First-principles data

## bixbyite In<sub>2</sub>O<sub>3</sub> (space group Ia-3), F interstitial defect, charge 0, spin 1/2, about C1 symmetry, nucleus: In with 6 O at 2.16 to 2.26 Å and 1 F at 2.17 Å, 2.17 Å from the atom with the most spin
DD-PBE0 on HSE06 geometries results
quadrupolar coupling constant C<sub>Q</sub> of ¹¹⁵In: -105 MHz
spin-up minus spin-down electron count in the atom's Voronoi cell: -0.004 electrons

## InGaZnO4 (space group P2/m), Li on Zn's site next to a vacancy of O, Ga and Zn ordered in rows, charge 0, spin 1/2, on the O site with 3 In and 1 Zn at a mean 2.12 Å, about Cs symmetry, nucleus: In with 5 O at 2.13 to 2.21 Å, 3.38 Å from the atom with the most spin, mean of 2 alike
PBEsol on HSE06 geometries results
remark: this charge is never the stable one
quadrupolar coupling constant C<sub>Q</sub> of ¹¹⁵In: 217 MHz
spin-up minus spin-down electron count in the atom's Voronoi cell: 0.112 electrons